Computed values

| crystal | symmetry | case | theory | remark | surface energy γ [J m⁻²] |
|---|---|---|---|---|---|
| Ta$_{2}$SnSe$_{4}$ (100) surface | Imm2, #44 | film thickness 8.5 Å | HSE06 | doubtful: it includes the strain energy of another functional's geometry | 0.87 |